Q: What does r2SCAN+rVV10 give for rhombohedral Na₃NpPu₃S₈ (R3̄m)?
A: The electron effective mass for density of states calculations is 5.0 m0, the NC (300 K) is 2.8e+20 cm^-3, the gap to the next-higher conduction band in the same spin channel is 0.02 eV, the separation between the spin-up and spin-down conduction band minima is 0.35 eV, the effective mass (holes) is 11 m0 and the DOS effective mass m*_DOS (holes) is 8.5 m0.

Task: estimate the r²SCAN result for monoclinic KMo₂S₄ (P2).
Answer: electron effective mass for density of states calculations 1.8 m0, NC (300 K) 6e+19 cm^-3, E_CB2 − E_CB1 0.00 eV, effective mass (holes) 2.0 m0, DOS effective mass m*_DOS (holes) 4.4 m0 and effective density of states for holes at room temperature 2.3e+20 cm^-3